Computed values

Task: estimate the HSE06 hybrid DFT result for Gd2N [R-3m].
Answer: theoretical band gap 0.00 eV

Q: What does r2SCAN meta-GGA give for KCuO [Cmcm]?
A: The formation energy is -1.07 eV per atom.

Q: What does TM give for Al2LiNaO4 [R-3m] (1 + 1 superlattice) (remark: doubtful: it includes the strain energy of another functional's geometry)?
A: The formation energy is -2.74 eV per atom.

Q: What does PET-MAD-S 1.6+D3(BJ) (machine-learned potential) give for SnSc2ZnN4 [I-4]?
A: The volume is 13.8 Å³ per atom.

Q: What does PET-MAD-S 1.6 (machine-learned potential) give for La2Zr2BiPb [Imma]?
A: The bulk modulus is 59 GPa.

Q: What does DFT (PBEsol) give for NiCo3AgNb [R3m]?
A: The volume is 12.2 Å³ per atom.

Q: What does r2SCAN meta-GGA give for Mn3CoRu5Bi3 [Imm2]?
A: The density is 11.96 g/cm³, the mean distance to the nearest neighbour is 2.712 Å, the lattice constant a is 4.460 Å, the lattice constant b is 13.38 Å, the lattice constant c is 6.313 Å and the mean distance from Ru to its 8 nearest neighbours is 2.737 Å.

Q: What does PET-OMat-S (machine-learned potential) give for Ga3B2Sb5 [R3m]?
A: The formation energy is 0.22 eV per atom.

Experimentally, ZnWO4 (P2/c) has a refractive index of 2.2.
Task: estimate the G0W0+BSE result for zinc tungstate [P2/c].
Answer: binding energy of the lowest direct exciton 0.395 eV, energy of the lowest bright exciton 4.574 eV and refractive index at 589 nm with excitons 2.286

Q: What does PET-OMat-S (machine-learned potential) give for SnSr4Te5 [I4/mmm]?
A: The formation energy is -1.45 eV per atom.

Task: estimate the DFT (PBEsol) result for Ni6ZrSi4 [P-6m2].
Answer: elastic constant C33 328.7 GPa, elastic constant C44 102.1 GPa, Poisson's ratio (Hill average) 0.315, longitudinal speed of sound in a polycrystal 6.772 km/s, transverse speed of sound in a polycrystal 3.522 km/s and elastic Debye temperature 513.2 K

Task: estimate the PBEsol+DMFT result for RuLaNAs [P4/nmm].
Answer: largest lasting moment of a d shell in the paramagnet 0.066 μB, largest instantaneous moment of a d shell 1.437 μB and mass enhancement of the quasiparticles 1.078